Ir at the (530)[001] Σ17 symmetric tilt GB in bcc Mo, 1 solute atom per 0.87 nm² / PBEsol (remark: the same calculation in r2SCAN missed its lab check) / ΔE_seg for the most stable segregation site, bulk Mo substitutional reference (negative = attractive) -1.24 eV
Zr segregant at the N-terminated Mo(110)/TiN(111) coincidence interface, solute on the most open Mo site, one per 0.98 nm², 14:13 cell match, 0.8° rotation, TiN strain 0.2% and -2.7% / r2SCAN (remark: not checked against measurements; an idealized interface, with no sites tried inside the TiN) / segregation energy relative to a substitutional site in bulk Mo (negative = favorable segregation) -0.12 eV
Co at the coincidence interface of Mo(110) with N-terminated wurtzite AlN(000-1), one solute atom per 0.84 nm², matched at 6:5 surface cells, rotated by 19.5°, AlN strained by 1.4% and -0.6% / PBEsol (remark: not checked against measurements; an idealized interface, with no sites tried inside the AlN) / ΔE_seg for the most stable segregation site, bulk Mo substitutional reference (negative = attractive) -0.44 eV